First-principles data

crystal	symmetry	system	method	remark	result
Ge(SeO₃)₂	P2₁/c	substitutional arsenic impurity at the germanium site (As_Ge), at the allowed chemical potentials that minimize its formation energy	r2SCAN with HSE06 band edges	-	formation energy with the Fermi level at midgap 0.38 eV
SrMgIrZn2	P4/mmm	-	r2SCAN	-	EFG Vzz (Ir) 16.5 ×10²¹ V/m²; EFG asymmetry (Ir) 0.00; absolute value of the nuclear quadrupole coupling constant of iridium 325 MHz; maximum iridium nuclear quadrupole resonance (NQR) frequency 162 MHz
Sr₅Si₂P	I4/mcm	-	r2SCAN	-	number of electrons in occupied 3p states per Si atom 4.1; mean energy of the filled silicon 3p states measured from the valence band edge -1.51 eV; number of electrons in occupied 3p states per P atom 4.9; mean energy of the filled phosphorus 3p states measured from the valence band edge -2.13 eV
RbSmO2	R-3m	V on Sm's site, in the growth that favours it most	r2SCAN with HSE06 band edges	further charges may be stable	formation energy with the Fermi level at midgap 1.92 eV
SrFe₂Si₂	I4/mmm	-	r2SCAN	With all its spins parallel, the crystal lies 32 meV per spin above this order in r2SCAN, which is far less than in the model. So its spins don't follow the model, and none of these values can be relied on	Weiss temperature -1130 K
Sr2AgAu	Amm2	-	r2SCAN	-	EFG Vzz (Au) 12.6 ×10²¹ V/m²; EFG asymmetry (Au) 0.56; absolute value of the nuclear quadrupole coupling constant of gold 166 MHz; maximum gold nuclear quadrupole resonance (NQR) frequency 87.4 MHz
AgTcO₄Br	C2/m	-	r2SCAN shifted to the HSE06 gap	-	real part of the complex refractive index at 589 nm 2.94
amorphous Cu₆₃N₁₆Ti₁₄Ni₇	-	-	r2SCAN	a learned potential made the glass	mean coordination by solid-angle shells 10.640; mean bond length by solid-angle shells 2.542 Å
BaGaIrO₆	P312	-	r2SCAN	-	EFG Vzz (Ir) -25.2 ×10²¹ V/m²; EFG asymmetry (Ir) 0.18; absolute value of the nuclear quadrupole coupling constant of iridium 497 MHz; maximum iridium nuclear quadrupole resonance (NQR) frequency 250 MHz
CaFeTi(PO₄)₃	R3c	for T = 300 K	r2SCAN+U	-	lattice thermal conductivity (kL) 2.1 W/mK; kL (no isotope scattering) 2.2 W/mK; lattice thermal conductivity at a crystallite size of 100 nm 1.9 W/mK; phononic thermal diffusivity 1.0 mm²/s; heat-capacity-weighted anharmonic phonon linewidth as a percentage of frequency 3.1
Ta₄Nb₃	R3̄m	-	r2SCAN	-	energy of the lowest-lying plasmon 13.75 eV; hyperbolic window width 0.00 eV
Sr₂Pt₃Au₄	Fmmm	gold-197 Mössbauer spectra	r2SCAN	-	ΔEQ(Au) -2.31 mm/s; EFG Vzz (Au) -21.7 ×10²¹ V/m²; EFG asymmetry (Au) 0.13